formula & case & method & remark & result \\
\hline
cyclo[CH(SiI)CHCHCHCH] adsorbed on Si-terminated CoSi2(111) & - & RPBE//rev-vdW-DF2 & the same calculation in rev-vdW-DF2 missed its lab check & formation energy with HI(g), SiH$_4$(g), CH$_4$(g) and H$_2$(g) as reference species 6.03 eV \\
the reaction SiH4* → SiH3* + H* on Mo(110) precovered with 10.7 F per nm² & 1.12 nm² cell & harmonic transition-state theory on optB88-vdW//rev-vdW-DF2 & the same calculation in rev-vdW-DF2 missed its lab check on clean surfaces' barriers; the layer rearranges into a higher form than its reference, and a lower one may exist; an adsorbed state may be short-lived; the layer has a lower arrangement that the search missed & log10 k$_b$ (s⁻¹ per site, unit coverages) at 300 °C 4.6 \\
t-phase HfO$_2$ (space group P42/nmc) with 12.5 cation% Ga and 12.5 cation% Ta & 0 GPa, Hf$_{24}$Ga$_4$Ta$_4$O$_{64}$ quasirandom supercell, single configuration & GGA-PBEsol & the same calculation in r2SCAN+rVV10 missed its lab check; the tetragonal cell is distorted, and is tetragonal only on average & total energy difference with respect to the polar Pca2_1 polymorph 4.1 meV per formula unit \\
anatase (TiO$_2$) & Si-for-O substitution, best-case growth conditions for incorporation, μ_Si = -1.08 eV and μ_O = -3.99 eV with the elemental standard states as zero & r2SCAN with HSE06 band edges & not checked against measurements & formation energy E$_f$ of the defect with charge +4 for a Fermi level at the top of the valence band -12.11 eV \\
gaseous MoO2Cl(OtBu)⁻ & doublet, anion of: (tert-butoxo)chlorodioxomolybdenum & ωB97X-D3(BJ) & - & shortest center-to-ligand Mo-O distance 1.712 Å; longest centre–ligand distance r$_{max}$(Mo–O) 1.944 Å; Mo-Cl internuclear distance 2.377 Å; smallest angle subtended at molybdenum by its chlorine and oxygen neighbours 92 degrees; largest Cl–Mo–O bond angle 113 degrees; min ∠O-Mo-O 109 degrees \\
gaseous Ni(NMe2)2 & name: bis(dimethylamido)nickel & ωB97M-V//ωB97X-D3(BJ) & a ground state's spin is unsure & spin degeneracy of the electronic ground state 3 \\
adsorbate-free Ru(0001) surface & ordered monolayer of the carboxylic acid C3H6O2 (R-COOH → RCOO* + ½ H2, R = ethyl), Γ = 3.97 molecules nm⁻², 1/cell & rev-vdW-DF2 & not checked against measurements & ΔE$_{rxn}$ per molecule (vs uncoated surface + gas, negative if favourable) -1.44 eV; areal reaction energy ΔE/A (uncoated surface and gas as reference, ΔE < 0 favorable) -5.7 eV/nm²; substrate work function before coating 5.36 eV \\
second intermediate in the aqueous cleavage of the Al-N bond of Al(OH)2(H2O)-NHAl(OH)2(H2O) (a cluster model of AlN) by HF2⁻ with NH4⁺ & 3 further explicit waters, etchant at 1 mol/L, its parts already together, a path on which the metal first binds the new group; at this point: with the bond whole and a new group other than water on the metal & B3LYP-D4/C-PCM & - & Al(central)–N(leaving) bond length 2.025 Å \\
amorphous indium-zinc oxide (1:3 In:Zn) & O atom (bonded to 4 Zn; 3.95 Å from the defect) at an O vacancy (charge +2; the missing O was bonded to 1 In and 3 Zn; nearest metals Zn at 1.7 Å, In at 2.0 Å, Zn at 2.6 Å, Zn at 3.1 Å and Zn at 3.2 Å) & r2SCAN meta-GGA & such values missed their lab check; a learned potential made the glass & ¹⁷O quadrupole coupling constant (C_Q) 2.20 MHz; quadrupolar asymmetry 0.16 \\
TS for gas-phase activation of H$_2$O by Ru(C$_6$H$_6$) via oxidative addition to form RuH(C$_6$H$_6$)(OH) & singlet PES & ωB97X-D3(BJ) & - & O-H distance (breaking bond) 1.24 Å; bond order (Mayer) of the O–H bond undergoing cleavage 0.45; forming Ru–O bond length 2.11 Å; Mayer bond order of the forming Ru-O bond 0.43; forming Ru–H bond length 1.68 Å; Mayer bond order of the forming Ru-H bond 0.55 \\
6.9 Cl atoms per nm² between two CsCl-type NiAl(110) crystals & bottom-to-top order, close-packed directions parallel & GGA-PBEsol & the same calculation in r2SCAN missed its lab check; an idealized interface; a small or negative work is unsure & work of separation at the weakest cut 0.06 J m⁻² \\
rutile-phase TiO$_2$ doped substitutionally with 1 Al in place of Ti and interstitially with 1 H per 8 formula units & lowest-energy arrangement considered, (101) film with in-plane lattice parameters fixed to those of RuO$_2$, SG P1, axes as in ideal rutile & DFT-LDA & not checked against measurements; for one orientation of the dopants & cell parameter a 4.637 Å; b 4.357 Å; unit cell parameter c 2.921 Å; V/Z 29.50 Å^3; maximum angular distortion of the unit cell from 90° 0.6 degrees \\